DFT results

compound  symmetry  functional  result
Al₄GeO₈  C2/m  r2SCAN  B/G 1.76; longitudinal sound velocity vL 9.22 km s⁻¹; shear sound velocity 5.24 km s⁻¹; average sound velocity 5.82 km s⁻¹; TD 808 K; amorphous limit of the lattice thermal conductivity 2.4 W m⁻¹ K⁻¹
Cs₂ZrW₃O₁₂  C2  r²SCAN + spin-orbit coupling  energy separation of the spin-split valence bands 2 meV; spin splitting ΔCB 190 meV
Ba₃AuGa  Fmmm  r2SCAN  optical absorption per unit volume of a small spherical particle in water between 400 and 700 nm 31 μm²/μm³; optical absorption per unit volume of a small spherical particle in water between 700 and 1350 nm 8.2 μm²/μm³
La₂Pd₄AlGe₃  P4̄m2  r2SCAN  occupation n_5d per La atom 2.1; occupied La 5d band center relative to the Fermi level -2.39 eV; occupation n_4f per La atom 0.2; occupied La 4f band center relative to the Fermi level -1.98 eV; occupation n_4d per Pd atom 9.2; occupied Pd 4d band center relative to the Fermi level -3.62 eV
FeAlTiO₅  Cmc2₁  r²SCAN+U  electron effective mass along the c axis 4.2 m_e; me* along b 6.5 m_e; electron effective mass me* along the a direction 13 m_e
Ru₂RhGa₃  P4/mmm  r2SCAN  occupation n_4d per Ru atom 7.5; occupied Ru 4d band center relative to the Fermi level -2.06 eV; occupation n_4d per Rh atom 8.4; occupied Rh 4d band center relative to the Fermi level -2.66 eV; occupation n_4s per Ga atom 0.9; occupied Ga 4s band center relative to the Fermi level -7.60 eV
orthorhombic copper(II) tantalate  Pmmm  r2SCAN  me* (DOS) 0.79 m_e; effective density of states at the conduction band edge at room temperature 1.8e+19 cm⁻³; energy distance to the next-lowest conduction band with the same spin orientation 0.58 eV; separation between the spin-up and spin-down conduction band minima 0.16 eV; mh 4.1 m_e; effective hole mass for density of states calculations 2.8 m_e
Sm₃SbO₃  C2/m  r2SCAN  electron band mass 1.80 m_e